{"formula": "clean (0001) surface of ruthenium", "case": "surface Ru atom (bonded to 9 Ru, and to N of the adsorbate; 0.1 Å above the adsorbate-free surface's top heavy atom; one of 4 alike) beside the adsorbed product of the step N2H4 → NH2* + NH2* (N2H4 dissociates at its N-N bond), coverage 0.99 per nm²", "xc": "PBEsol ΔSCF on r²SCAN+rVV10 geometries", "remark": "the product may have lower forms", "core-level Ru 3d5/2 binding energy (from the Fermi level, calibrated to one measured line) [eV]": 279.86, "core-level Ru 3d5/2 binding-energy shift (relative to the substrate's own line) [eV]": -0.14}